DFT results

[MS1] Sn2SiGeS4Se4 [P-1] (remark: doubtful: it includes the strain energy of another functional's geometry): mixing energy relative to SnGeS₂Se₂ and SnSiS₂Se₂ in the C2/m structure = -2.072 meV atom⁻¹